- Sc4HfRu (No. 123): TM DOS within ~0.2 eV of E_F 1.012 states/eV per atom
- FeIr3 (No. 139): r2SCAN meta-GGA DOS within ~0.2 eV of E_F 0.664 states/eV per atom, average electron speed at the Fermi level 4.425 10⁵ m/s, electron spin polarization in an energy window around E_F 3.30 %, maximum spin magnetic moment on a single atom 3.221 μB
- ScZrN (P-6m2), +1.5% biaxial strain in the (11-20) plane, other dimensions held: HSEsol DOS within ~0.2 eV of E_F 0.223 states/eV per atom, elastic strain energy 6.711 meV/atom, mean biaxial stress (tension positive) 4.529 GPa
- Li3Cu (Pmm2): SOGGA DOS within ~0.2 eV of E_F 0.400 states/eV per atom, average electron speed at the Fermi level 7.059 10⁵ m/s
- CaNiC2 (No. 38): r2SCAN meta-GGA DOS within ~0.2 eV of E_F 0.110 states/eV per atom, isotropic shear modulus μ (Hill approximation) 79.74 GPa, E_Hill 195.8 GPa, VRH Poisson's ratio 0.228, aggregate compressional wave velocity V_P 7.449 km s⁻¹, shear sound speed (polycrystalline) 4.424 km s⁻¹
- Y3N (No. 167): LDA (VWN) DOS within ~0.2 eV of E_F 1.194 states/eV per atom
- Nb2Ru (No. 123): r2SCAN meta-GGA DOS within ~0.2 eV of E_F 0.810 states/eV per atom
- CV2 (No. 164), +1.2% strain applied along the [11-20] axis: HISS (remark: doubtful: the cells may differ in a second way, such as a distortion that only some of them made, so their differences needn't come from the stated change) DOS within ~0.2 eV of E_F 0.237 states/eV per atom, average electron speed at the Fermi level 5.549 10⁵ m/s, elastic strain energy -8.741 meV/atom, tension-positive uniaxial stress -3.952 GPa
- Ti2Rh2Co3Ni (Fmmm), +2.4% uniaxial strain along [001], other dimensions held: DFT (PBEsol) DOS within ~0.2 eV of E_F 1.183 states/eV per atom, elastic strain energy 7.487 meV/atom, tension-positive uniaxial stress 7.899 GPa
- Ti2MoAlN2 (No. 44), at p = 16 GPa: DFT-LDA DOS within ~0.2 eV of E_F 0.595 states/eV per atom
- MgPt2Si2 (C2/m): HSE12 DOS within ~0.2 eV of E_F 0.213 states/eV per atom
- CrNi3Zn2 (P4/mmm): DFT-LDA DOS within ~0.2 eV of E_F 0.688 states/eV per atom